Calculated properties

formula	system	method	remark	result
H-terminated Ge(110)	reaction Ga(CH3)3(g) + H* → Ga(CH3)2* + CH4(g) (exchange with a surface group; the two bonds swap partners) at a surface Ge atom, 1.36 nm² cell	transition-state theory on ωB97M-V//r2SCAN+rVV10	not checked against measurements	log10 r (r in s⁻¹ per free site), from the gas phase at 1 Torr and 300 °C -8.9; log10 r (r in s⁻¹ per free site), from the gas phase at 1 Torr and 400 °C -7.6; log10 r (r in s⁻¹ per free site), from the gas phase at 1 Torr and 500 °C -6.6; log10 of the rate constant in s⁻¹ from the adsorbed state at 300 °C -0.1; log10 of the rate constant in s⁻¹ from the adsorbed state at 400 °C 1.6; log10 of the rate constant in s⁻¹ from the adsorbed state at 500 °C 3.0
α-quartz SiO2(0001) with 9.7 F per nm²	etch step (*O)SiF3 + H(g) → *O• + SiHF3(g) (H• breaking the last Si-O back bond, from the Si side; once the site has reacted with 1 HF), 1.44 nm² cell	transition-state theory on HSE06-D3(BJ)//r2SCAN+rVV10 with a CCSD(T) cluster correction	this method missed its lab check on barriers; a lower path may exist; its electronic state is in doubt; semilocal DFT tends to lower or remove radicals' barriers	log₁₀ of the barrier-crossing rate (s⁻¹ per free site) from the gas phase at 25 °C and 1 Torr -44.1; log₁₀ of the barrier-crossing rate (s⁻¹ per free site) from the gas phase at 250 °C and 1 Torr -22.9; log₁₀ of the barrier-crossing rate (s⁻¹ per free site) from the gas phase at 600 °C and 1 Torr -11.7